DFT results

bare Ir(111), band of the antisymmetric Ir-O stretch of O bonded to three Ir (2 modes per cell) at the reacting site after the step OH* → O* + H* (earlier: OH is adsorbed alone), 1.0 nm² cell
functional: GGA-PBEsol
remark: the product may have lower forms
mean bond distance of the stretching bonds: 2.042 Å

α-cristobalite SiO2(101) with 4.9 single silanols per nm², band of the O-H stretch of hydrogen-bonded OH bonded to Si (the lower in wavenumber of 2 such; one mode per cell) at the reacting site after the step Sn-O-H* + HfCl4 → Sn-O-HfCl3* + HCl (earlier: SnCl4 binds at O-H and loses Cl as HCl, then H2O replaces the grafted group's Cl with OH, releasing HCl (three times)), 1.6 nm² cell
functional: r²SCAN+rVV10
remark: the product may have lower forms
mean bond distance of the stretching bonds: 0.972 Å
bond-parallel Cartesian force constant k$_{∥}$ between the two bonded atoms: 44.6 eV/Å²
d$_{HB}$(H···O): 1.90 Å

β-Si$_{3}$N$_{4}$(0001) with 6.0 NH$_{2}$/nm² and 6.0 NH/nm², band of the antisymmetric Si-N stretch of N bonded to Hf and two Si (one mode per cell) at the reacting site after the step N-H* + HfCl4 → N-HfCl3* + HCl, 1.5 nm² cell
functional: rev-vdW-DF2
remark: the product may have lower forms
mean bond distance of the stretching bonds: 1.714 Å

Si$_{0.5}$Ge$_{0.5}$(100) surface with OH on the dimer Si and H on the dimer Ge, in a zigzag pattern along each row, band of the Hf-O stretch of O bonded to Hf and Si (mixed with the Si-O stretch of O bonded to Hf and Si; motion of the slab's own bonds; one mode per cell) at the reacting site after the step O-H* + HfCl4 → O-HfCl3* + HCl, 1.2 nm² cell
functional: r²SCAN+rVV10
remark: one random arrangement of the alloy; the product may have lower forms
mean bond distance of the stretching bonds: 1.883 Å
bond-parallel Cartesian force constant k$_{∥}$ between the two bonded atoms: 26.0 eV/Å²
assigned motion's contribution to the vibrational band: 39 %

otherwise H-covered Si(110), band of the Si-H stretch of SiH bonded to Ge and two Si (one mode per cell) beside the reacting site before the step PH3(g) → PH2* + H* (at two bonded surface atoms (bare Ge and bare Ge)), 1.3 nm² cell
functional: GGA-PBEsol
mean bond distance of the stretching bonds: 1.513 Å

OH-terminated amorphous InGaZnO$_{4}$ (6.9 OH nm⁻²), band of the antisymmetric Al-C stretch of CH3 bonded to Al (mixed with the skeletal bend at Al bonded to two C and two O; one mode per cell) at the reacting site after the step O-H* + AlMe3 → O-AlMe2* + CH4, 1.2 nm² cell
functional: GGA-PBEsol
remark: one small patch, and a learned potential made the glass; the product may have lower forms
mean bond distance of the stretching bonds: 1.972 Å

bare Ru(0001), band of the Ru-W stretch of W bonded to four F and three Ru (mixed with the Ru-F stretch of F bonded to Ru and W; one mode per cell) at the reacting site after the step WF5* → WF4* + F* (earlier: WF6 dissociates at its bond to F), 1.0 nm² cell
functional: GGA-PBEsol
remark: the product may have lower forms
mean bond distance of the stretching bonds: 2.317 Å